Computed values

[r2SCAN+rVV10] (OH + H)/Si(100)-(2×1) with one pair on every dimer and all pairs oriented alike along the row, band of the rock of CH3 bonded to C (mixed with the C-C stretch of CH3 bonded to C; N-C stretch of CH2 bonded to C and N; the 2nd highest in wavenumber of 3 such; one mode per cell) at the reacting site after the step O-H* + Hf(NEtMe)4 → O-Hf(NEtMe)3* + HNEtMe, lateral cell size 1.2 nm² (remark: not checked against measurements; the product may have lower forms): integrated IR absorption intensity per cell, polarised along the surface normal = 19 km/mol
[PBEsol] Q³ α-cristobalite SiO2(101) surface (4.9 SiOH nm⁻²), band of the Si-O stretch of OH bonded to Si (mixed with the motion of the slab's own bonds; one mode per cell) at the reacting site after the step O-HfBr3* + H2S → O-HfBr2(SH)* + HBr (earlier: HfBr4 binds at O-H and loses Br as HBr), lateral cell size 1.6 nm² (remark: not checked against measurements; the product may have lower forms; rough, from few k-points): total in-plane IR intensity per cell (both components added) = 170 km/mol